Formula, Symmetry, Functional, Result
Cs4Pm3TbSe8, R-3m, r2SCAN+rVV10, formation energy -2.04 eV/atom
Rb2InSbI6, R3, r2SCAN+rVV10, volume 45.1 Å³/atom
Ca3Co4Ga4, I-43m, DFT-r2SCAN, states at the Fermi level 0.28 per eV per atom
intermetallic La₈PdPt₅, #82, DFT-r2SCAN, plasma frequency 1.78 eV; rms Fermi velocity 1.78 ×10⁵ m/s; resistivity times mean free path 30.8 ×10⁻¹⁶ Ω m²; lowest plasma frequency 1.76 eV; highest plasma frequency 1.79 eV; resistivity times mean free path along best axis 30.6 ×10⁻¹⁶ Ω m²
intermetallic Mn₂VAl, #123, DFT-r2SCAN, reflectance (450 nm) 51 %; reflectance (550 nm) 49 %; reflectance (633 nm) 50 %; reflectance (650 nm) 51 %
C₁₅H₈FNO₂, #2, r2SCAN+rVV10, electron effective mass 4.20 m_e
Sc4GaTe, Pnma, DFT-r2SCAN, states at Fermi level with spin-orbit coupling 0.62 per eV per atom
La₄Hf₃O₁₂ (lanthanum hafnium oxide), #2, DFT-r2SCAN, distance to the next valence band 0.02 eV
Y3MgRh4, R-3m, DFT-r2SCAN, reflectance (450 nm) 36 %; reflectance (550 nm) 49 %; reflectance (633 nm) 58 %; reflectance (650 nm) 59 %
La3Y13O24, P1, DFT-r2SCAN, "electrons per atom (filled shells, La 5d) 1.2; band centre from the valence band top (filled shells, La 5d) -1.86 eV; electrons per atom (filled shells, La 4f) 0.2; band centre from the valence band top (filled shells, La 4f) -0.94 eV; electrons per atom (filled shells, Y 4d) 1.2; band centre from the valence band top (filled shells, Y 4d) -1.85 eV"
RbBCl4, P-421c, r2SCAN+rVV10, energy above hull 15 meV/atom; cohesive energy 3.67 eV/atom; density 2.42 g/cm³
ZrO₂ (zirconia), #62, r2SCAN shifted to the HSE06 gap, onset of direct absorption at 1 per μm 5.54 eV; calculated onset above band gap 0.42 eV; onset of direct absorption at 10 per μm 6.10 eV; direct absorption at 589 nm 0.00 per μm; efficiency of an ideal solar cell 0.5 μm thick by direct absorption 0.0 %